formula	symmetry	case	theory	remark	result
intermetallic IrRh4Al5	P4/mmm, #123	neutral v_Al center (site 2 of 3), supercell size: 40 atoms	GGA-PBEsol	-	DOS near EF (about ±0.4 eV) 0.210 states/eV per atom
Zr8C3N2	C2/m, #12	-	PET-OMat-S (machine-learned potential)	-	frequency of the lowest Γ-point optical mode (negative values denote imaginary frequencies) 156.5 cm⁻¹
BaGe3TeSe3	Cm, #8	-	PET-OMat-S (machine-learned potential)	-	elastic-constant Debye temperature TD 154.2 K
yttrium platinum gallium silicide YPt2GaSi	P4/nmm, #129	(100) surface plane, 4.1 Å thick film	BEEF-vdW	doubtful: it includes the strain energy of another functional's geometry	surface energy σ 1.26 J/m²
Ga3In3P2As4	P1, #1	Se_As center (site 3 of 4), on 1 of 8 sublattice sites	DFT-LDA	doubtful: it includes the strain energy of another functional's geometry	substitutional energy -0.12 eV
copper tantalum vanadium telluride Cu6TaVTe8	P-4m2, #115	neutral Va_Te center (next to 3 Cu and 1 Ta), pure-element reservoirs, 32-atom supercell	GGA-PBEsol	-	formation energy E_f 3.51 eV
Mn2GeI6	P-31m, #162	two-dimensional crystal, 2-layer stack	LDA (VWN)	not the ground state	maximum local spin moment 4.428 μB
Nb2CSe2	R-3m	sheet, 2 layers	r2SCAN+rVV10	-	DOS near EF (about ±0.2 eV) 0.230 states/eV per atom
TiHf2SiC4	P3m1, #156	-	MACE-MPA-0 (machine-learned potential)	doubtful: it relaxed to a cell whose proportions differ from the given one's by over 8%	G_Hill 27.75 GPa; polycrystalline Young's modulus (Hill) 78.12 GPa; elastic tensor component C11 211.3 GPa; elastic tensor component C12 171.1 GPa; elastic tensor component C13 110.7 GPa; elastic tensor component C33 139.6 GPa
zirconium platinum silicide Zr2PtSi2	Immm, #71	-	GGA-PBEsol	-	formation energy from the elements -1.12 eV per atom
intermetallic CaMgPt2Al2 (10-10) surface	P-3m1, #164	15.2 Å thick film	GGA-PBEsol	-	surface energy σ 1.73 J/m²
potassium gold iodide K5AuI4	I4/mmm, #139	-	SevenNet-l3i5+D3(BJ) (machine-learned potential)	-	compression modulus 13 GPa
intermetallic IrAl3	P63/mmc, #194	-	HSE06 hybrid DFT	-	DOS near EF (about ±0.4 eV) 0.174 states/eV per atom
hafnium zirconium molybdenum nitride Hf2ZrMo3N6	P-62m, #189	(10-10) surface plane, 8.8 Å thick film	HSE06 hybrid DFT	-	DOS near EF (about ±0.2 eV) 0.268 states/eV per atom
WCl3Br	C2/m, #12	I_Br center, on 1 of 6 sublattice sites	rVV10	-	substitutional energy 0.43 eV
strontium zinc fluoride SrZn2F6	C2/m, #12	-	r2SCAN meta-GGA	-	electron effective mass m* 0.55 m0